Crystal  Symmetry  Method  Energy by which the lowest altermagnetic ordering is favored over its best non-AM competitor [meV per magnetic atom]
ferric titanate  C2/c  r2SCAN+U  -18.4